Simulation summary

When tetragonal CFN (space group I4mm, #107) is calculated with rVV10 (remark: doubtful: two programs disagree under rVV10), the volume is 15.8 Å³ per atom.
When orthorhombic ScFeC₂ (space group Amm2, #38) (+1.6% biaxial strain in the (001) plane, other dimensions held) is calculated with LDA, the N(E) within ~0.2 eV of EF is 0.609 states/eV per atom, the ⟨vF⟩ is 2.229 10⁵ m/s, the near-EF spin polarization is -23.60 %, the max. atomic spin moment ms is 0.656 μ_B, the MCA energy (positive for easy-axis anisotropy) is 0.001 meV per atom and the magnetocrystalline anisotropy energy density (positive for an easy axis) is 0.021 MJ/m³.
When monoclinic In₄AlPAs₄ (space group Cm, #8) (+2% biaxial strain in the (001) plane) is calculated with r²SCAN, the total energy per atom referenced to zero strain is 6.828 meV per atom and the half-trace of the in-plane stress tensor (compression negative) is 2.031 GPa.
We ran MACE-MPA-0 (machine-learned potential) on orthorhombic Na₂Pt₃O₄ (space group Immm, #71) (remark: without LO-TO splitting) and found that its highest phonon wavenumber at q = 0 (without LO–TO splitting) is 470 cm⁻¹.